Computed values

| crystal | symmetry | case | method | result |
|---|---|---|---|---|
| gamma-indium(III) selenide | - | - | an independent-particle absorption spectrum (r2SCAN+rVV10, shifted to HSE06's gap) | calculated height of the onset of absorption above the band gap 0.15 eV; birefringence at 589 nm 0.191; refractive index at 589 nm 2.98 |
| delafossite cuprous ferrite | - | gap: HSE06, wavelength: 589, thickness: 100 | an independent-particle absorption spectrum (r2SCAN+U, shifted to HSE06's gap) | calculated height of the onset of absorption above the band gap 0.19 eV; refractive index at 589 nm 3.09; birefringence at 589 nm 0.402 |
| ilmenite-type calcium stannate | - | - | an independent-particle absorption spectrum (r2SCAN, shifted to HSE06's gap) | calculated height of the onset of absorption above the band gap 0.28 eV; birefringence at 589 nm 0.040; refractive index at 589 nm 1.87 |
| CaO5Sn2 | Pbam, orthorhombic | - | an independent-particle absorption spectrum (r2SCAN, shifted to HSE06's gap) | calculated height of the onset of absorption above the band gap 0.26 eV; birefringence at 589 nm 0.070; refractive index at 589 nm 1.90 |